According to HSE, hydrogen interstitial defect in a-In-Zn-O, In/Zn = 2/1 (168-atom sample no. 7, Fermi level at the conduction band minimum, against ½H2) (remark: a learned potential made the glass; not checked against measurements; includes a lasting rearrangement of the glass) has an E_form at the most stable site (OH beside 2 trapped e⁻, q = -1) of 0.29 eV.
According to RPBE, a single tungsten adatom on W(110) under a 3% biaxial compressive strain (remark: not checked against measurements) has a lowest hopping diffusion barrier of 0.898 eV.